First-principles data

crystal & space group & case & theory & remark & result \\
\hline
La$_{2}$BiO$_{2}$ & I4/mmm, no. 139 & - & BLYP & - & density of states within about 0.4 eV of the Fermi energy 0.183 states/eV per atom \\
Ag$_{2}$Sn & - & film with its surfaces parallel to the (100) planes, about 7 Å thick, with In for the outermost Sn & HISS & doubtful & density of states within about 0.2 eV of the Fermi energy 0.302 states/eV per atom \\
Cs$_{3}$Rb$_{3}$Bi$_{2}$ & P3m1, no. 156 & - & PBEsol & - & volume per atom 53 A^3/atom \\
ZrPd$_{5}$Ag$_{2}$(100) slab & I4/mmm, no. 139 & 8.1 Å film & HSE06 & - & WF 4.4 eV \\
MgScGa(10$\bar{1}$0) slab & P6$_{3}$/mmc, no. 194 & 12.3 Å film & HSE12s & doubtful: it includes the strain energy of another functional's geometry & E$_{surf}$ 1.7 J m⁻² \\
SrPdAs & Cmcm & - & PBEsol & - & bulk modulus K 72 GPa \\
aluminum tetraoxycarbide (Al$_{4}$CO$_{4}$) & Cmc2$_{1}$, no. 36 & Br atom occupying a C lattice site (Br$_{\mathrm{C}}$), 1 in 6 & r2SCAN+D4 & - & M$_{tot}$ per cell 1 μB; maximum atom-resolved spin moment 0.088 μB \\
La$_{2}$YNi(110) slab & P4mm, no. 99 & 4.9 Å film & r2SCAN+rVV10 & - & E$_{surf}$ 0.8 J m⁻² \\
Y$_{3}$SnTe$_{2}$ & C2/c, no. 15 & Se atom occupying a Te lattice site (Se$_{\mathrm{Te}}$) (site 2 of 2), 1 in 12 & PBEsol & - & density of states within about 0.4 eV of the Fermi energy 0.325 states/eV per atom \\
Cd$_{7}$ZnS$_{6}$Se$_{2}$ & P3m1, no. 156 & neutral Se vacancy (V$_{\mathrm{Se}}$) (next to 4 Cd), 48-atom cell & r2SCAN & - & average outward displacement of the defect's nearest neighbors -0.534 Å; maximum atomic displacement in the host lattice 0.541 Å \\
LaAsP & P2$_{1}$/c, no. 14 & - & LDA & doubtful: it includes the strain energy of another functional's geometry & E$_{f}$ -1.1 eV atom⁻¹ \\
CoAuAgSn2 & P3m1 & (11-20) surface, 4.3 Å film & r2SCAN & - & ⟨d$_{NN}$⟩ 2.697 Å; film thickness t from the outermost nuclear positions 2.966 Å; shortest interatomic distance 2.655 Å \\